First-principles data

Task: estimate the HSE06 result for the (100) surface of Cs2AuBr7 (I4/mmm) (11.9 Å film).
Answer: ionization potential 6.9 eV

Q: What does PBEsol give for an ultrathin sheet of Sn3Se3S?
A: The ionization potential is 5.0 eV.

Task: estimate the HISS result for a film, in (111) orientation, of CeO2 (approx. thickness 9 Å, S instead of the outermost O).
Answer: ionization potential 8.8 eV

Task: estimate the PBEsol result for the (010) surface of Cu2HgIn2S5 (Cm) (thickness t = 3.9 Å).
Answer: ionization potential 5.0 eV

Q: What does r2SCAN+D4+SOC give for the (100) surface of Ra2MgF6 (I4/mmm) (thickness t = 8.2 Å)?
A: The ionization potential is 7.4 eV.

Q: What does HISS+SOC give for the (100) surface of ScTaO4 (Pmn21) (thickness t = 3.9 Å)?
A: The ionization potential is 9.4 eV.

Q: What does HISS give for the (11-20) surface of KIrF6 (R-3m) (thickness t = 7.6 Å)?
A: The ionization potential is 9.6 eV.

Q: What does SOGGA give for the (110) surface of Na2LiCoH6 (Fm-3m) (thickness t = 4.9 Å)?
A: The ionization potential is 4.0 eV.

Q: What does TASK give for an ultrathin sheet of 14H-PbI2 (number of layers: 3)?
A: The ionization potential is 6.7 eV.

Q: What does r²SCAN give for the (11-20) surface of La2NiZnO6 (R-3) (thickness t = 11.0 Å)?
A: The ionization potential is 6.4 eV.

Task: estimate the r2SCAN+D3(BJ) result for a sheet of ZrW2O8 (P-3m1) (2 layers).
Answer: ionization potential 9.4 eV

Task: estimate the MS2 result for Cl_S in a sheet of SrS2O6 (25% Cl doping) (remark: doubtful).
Answer: ionization potential 6.9 eV